At the r2SCAN+rVV10 level, K8TiPbO8 (P1) shows a formation energy referenced to the P-1 phases of K4PbO4 and K4TiO4 of 4.517 meV/atom.